Computed values

According to r2SCAN meta-GGA, tetragonal Cu4Ga3Sr2Zn (space group P-4m2, No. 115) has a mean Bader basin volume (Sr) of 18.4 Å³, a mean Bader basin volume (Cu) of 18.3 Å³, a mean Bader basin volume (Zn) of 17.7 Å³ and a mean Bader basin volume (Ga) of 20.0 Å³.
At the r2SCAN meta-GGA level, tetragonal Al3AuNi2 (space group P4/mmm, No. 123) shows a mean Bader basin volume (Ni) of 18.3 Å³, a mean Bader basin volume (Au) of 22.9 Å³ and a mean Bader basin volume (Al) of 6.5 Å³.